First-principles data

According to r2SCAN, an O atom (bonded to 4 In; 3.44 Å from the defect) at an O vacancy (charge +2; the missing O was bonded to 3 In; nearest metals In at 2.2 Å, In at 2.6 Å, In at 2.7 Å, In at 3.4 Å and In at 3.7 Å) in am-In2O3 (remark: such values missed their lab check; a learned potential made the glass; includes a lasting rearrangement of the glass) has a ¹⁷O quadrupolar coupling constant C_Q of -2.85 MHz and an asymmetry parameter η of the electric field gradient tensor of 0.27.

According to LAK on r2SCAN geometries, an O atom (bonded to 2 Ga and 1 Zn; 2.48 Å from the defect) at interstitial H (charge -1; as H on metal; nearest metals Ga at 1.5 Å, Ga at 2.3 Å, Zn at 2.5 Å, Zn at 3.0 Å and Ga at 3.1 Å) in amorphous In-Ga-Zn-O (In:Ga:Zn = 1:1:4) (remark: such values missed their lab check; a learned potential made the glass; usually not the lowest form at this charge) has a ¹⁷O quadrupolar coupling constant C_Q of 5.86 MHz.